Y$_{2}$GeCl$_{2}$ [R$\bar{3}$m]
functional: rVV10
shear modulus (Hill average): 17.62 GPa
Young's modulus (Hill average): 44.45 GPa
elastic constant C11: 79.84 GPa
elastic constant C12: 23.79 GPa
elastic constant C13: 15.53 GPa
elastic constant C33: 35.29 GPa

minium (Pb$_{3}$O$_{4}$), Mn-on-Pb substitution (3-fold site), sublattice concentration 1/12
functional: PBEsol+DMFT
largest lasting moment of a d shell in the paramagnet: 3.847 μB
largest instantaneous moment of a d shell: 3.939 μB

TiWNi2Si2 [P21/m], (100) surface, 12.1 Å film
functional: DFT-HSE06
calculated band gap: 0.00 eV

MgV2O4 [I41/amd], Co substituting for V, 1 in 8
functional: HISS
net spin moment of the cell: 0.000 μB
largest spin moment on one atom: 2.692 μB

RuS, neutral vacant S site in a sheet, periodic cell with 36 atoms
functional: DFT-PBEsol
density of states within about 0.4 eV of the Fermi level: 0.512 states/eV per atom

LaCo$_{2}$ [Fd$\bar{3}$m]
functional: WC
density of states within about 0.4 eV of the Fermi level: 1.328 states/eV per atom
spin polarisation near the Fermi level: -38.58 %
largest spin moment on one atom: 0.444 μB

Ca$_{2}$PbSnO$_{6}$ [P2$_{1}$/c], (010) slab, 11.6 Å thick film
functional: DFT-r2SCAN
electron affinity: 5.10 eV

In$_{2}$GaP$_{2}$As [Cm], Si-on-P substitution (site 2 of 4), sublattice concentration 1/12
functional: DFT-r2SCAN
remark: doubtful
substitution energy: 1.94 eV